Computed values

* polar o-phase (Pca21) Hf0.5Zr0.5O2 (101) film with 8 layers of metal ions and vacuum on both sides, alternating hafnium and zirconium planes, polar along c, strained +1.5% in both in-plane directions, both faces bare: r2SCAN+rVV10 (remark: not checked against measurements) normal stress along the film's 5.11 Å in-plane cell edge for bulk material under identical strain (compression negative) 6.12 GPa, transverse in-plane stress in an equally strained bulk crystal (⊥ to the cell's 5.11 Å side, tension taken as positive) 4.60 GPa, magnitude of the in-plane shearing stress parallel to the cell's 5.11 Å side in a bulk crystal under identical strain 0.05 GPa